(H₅O₂)₂(SeO₄) in #114 by r²SCAN+rVV10 => distance to the next valence band 0.00 eV